Simulation summary

CsRb4SbTe in P4/mmm by r2SCAN+rVV10 => total magnetic moment per atom 0.00 μB per atom
monoclinic Sr2Ge2SeS3 in P21 by r2SCAN+rVV10 => total magnetic moment per atom 0.00 μB per atom
Li2SrGeS4 in I-42m by rev-vdW-DF2 => total magnetic moment per atom 0.00 μB per atom
hexagonal Pt2ZrCaAs2 in P63/mmc by DFT (r2SCAN) => total magnetic moment per atom 0.00 μB per atom
B2 BeRh by DFT (r2SCAN) => total magnetic moment per atom 0.00 μB per atom
SrCu4Se4 in P-3m1 by DFT (r2SCAN) => total magnetic moment per atom 0.00 μB per atom
monoclinic ScLiP2O7 in P21 by DFT (r2SCAN) => total magnetic moment per atom 0.00 μB per atom
orthorhombic MgCs2Se2 in Ibam by DFT (r2SCAN) => total magnetic moment per atom 0.00 μB per atom